compound & method & remark & result \\
\hline
R-3m Sb2Te2Se(0001) on Fm-3m PbSe(100), fit 2 & r2SCAN+rVV10 & - & W_sep 0.342 J/m2; shortest nearest-neighbor distance across the interface 3.54 Å; interface dipole barrier 0.0428 eV \\
I4/m Hf5Te4(100)/Im-3m Cs(110) stack & r2SCAN+rVV10 & - & W_sep 0.587 J/m2; shortest nearest-neighbor distance across the interface 3.53 Å; work function difference (film minus the substrate) 1.30 eV \\
Fm-3m Ir(110)/Pnma SrTa2O6(100) stack & r2SCAN+rVV10 & this method failed a lab check: work of separation & W_sep 1.59 J/m2 \\
P-6m2 TaN(10-10)/I4/mcm Fe2B(101) stack & r2SCAN+rVV10 & - & W_sep 2.59 J/m2; shortest nearest-neighbor distance across the interface 1.50 Å; work function difference (film minus the substrate) 1.13 eV \\
R-3m Ba2PCl(0001)/I-42d CuAlS2(103) stack & r2SCAN+rVV10 & - & W_sep 0.889 J/m2; shortest nearest-neighbor distance across the interface 2.20 Å; interface dipole barrier -1.25 eV \\
R3m BaTiO3(11-20)/P-4m2 AlInP2(100) [zincblende (110)] stack & r2SCAN+rVV10 & - & W_sep 1.66 J/m2; shortest nearest-neighbor distance across the interface 1.83 Å; interface dipole barrier -2.49 eV \\
Im-3m W(110)/P63/mmc ScTe(10-10) stack & r2SCAN+rVV10 & - & W_sep 1.48 J/m2; shortest nearest-neighbor distance across the interface 2.70 Å; work function difference (film minus the substrate) 1.37 eV \\
Pmmn Cu3Al(001) on P63/mmc Pr(0001) & r2SCAN+rVV10 & - & W_sep 2.77 J/m2; shortest nearest-neighbor distance across the interface 2.75 Å; work function difference (film minus the substrate) 1.40 eV \\
Pnma Ru2Si(001) on P-421c Pd4Se(001) & r2SCAN+rVV10 & - & W_sep 3.83 J/m2; shortest nearest-neighbor distance across the interface 2.32 Å; work function difference (film minus the substrate) -0.0464 eV \\
Pnma BaCu2S2(100) on Pm-3m BaZrO3(100) & r2SCAN+rVV10 & - & W_sep 1.24 J/m2; shortest nearest-neighbor distance across the interface 1.81 Å; interface dipole barrier 2.39 eV \\
Fm-3m SrF2(110)/Fd-3m ZnGa2O4(110) stack & r2SCAN+rVV10 & - & W_sep 0.910 J/m2; shortest nearest-neighbor distance across the interface 1.99 Å; interface dipole barrier -1.65 eV \\
Im-3m W(110)/P4/mmm TiAl(110) stack & r2SCAN+rVV10 & - & W_sep 4.39 J/m2; shortest nearest-neighbor distance across the interface 2.58 Å; work function difference (film minus the substrate) 0.757 eV \\
P63/mmc Co(10-10)/P63/mmc Ru(10-11) stack & r2SCAN+rVV10 & - & W_sep 4.84 J/m2; shortest nearest-neighbor distance across the interface 2.35 Å; work function difference (film minus the substrate) -0.227 eV \\
P-62m CaP(10-10) on Cmce BaB2Se6(001) & r2SCAN+rVV10 & - & W_sep 0.787 J/m2; shortest nearest-neighbor distance across the interface 2.39 Å; interface dipole barrier -1.42 eV \\
Pn-3m Cu2O(110) on R-3m CuGaO2(01-12) & r2SCAN+rVV10 & - & W_sep 1.03 J/m2; shortest nearest-neighbor distance across the interface 1.87 Å; interface dipole barrier 0.0162 eV \\
I4/mmm MoSi2(110)/P63/mmc Zn(0001) stack & r2SCAN+rVV10 & - & W_sep 2.26 J/m2; shortest nearest-neighbor distance across the interface 2.69 Å; work function difference (film minus the substrate) -0.0368 eV \\
Fm-3m HoN(100)/P63/mmc LiNbO2(0001) stack & r2SCAN+rVV10 & - & W_sep 1.34 J/m2; shortest nearest-neighbor distance across the interface 1.88 Å; interface dipole barrier 1.40 eV \\
C2/m In2Si2O7(110) on Fm-3m Ar(111) & r2SCAN+rVV10 & - & W_sep 0.147 J/m2; shortest nearest-neighbor distance across the interface 3.11 Å; interface dipole barrier 0.230 eV \\
R-3m SrNiF6(11-20)/Fm-3m KBr(100) stack, fit 2 & r2SCAN+rVV10 & - & W_sep 0.430 J/m2; shortest nearest-neighbor distance across the interface 2.61 Å; interface dipole barrier 1.61 eV \\
Sb(0001)/rhombohedral perovskite-structured LaAlO3(11−20) & r2SCAN+rVV10 & this method failed a lab check: a work of adhesion's change between two substrates & W_sep 0.400 J/m2; work of adhesion W_ad (at most 2γ_metal) 0.396 J/m2 \\
P4/nmm Bi2OS2(001)/Fm-3m CaS(100) stack, fit 2 & r2SCAN+rVV10 & - & W_sep 0.380 J/m2; shortest nearest-neighbor distance across the interface 3.32 Å; interface dipole barrier 0.352 eV \\
Pnma Ni2Si(101)/P-3m1 SrZn2P2(0001) stack & r2SCAN+rVV10 & this method failed a lab check: work of separation & W_sep 1.88 J/m2 \\
R-3m KNdS2(0001)/F-43m GaAs(111)A stack, fit 3 & r2SCAN+rVV10 & - & W_sep 0.297 J/m2; shortest nearest-neighbor distance across the interface 3.39 Å; interface dipole barrier -1.50 eV \\
Cmc21 Sr2Nb2O7(010)/I-42d CuGaSe2(101) stack, fit 2 & r2SCAN+rVV10 & - & W_sep 0.338 J/m2; shortest nearest-neighbor distance across the interface 1.96 Å; interface dipole barrier -0.397 eV \\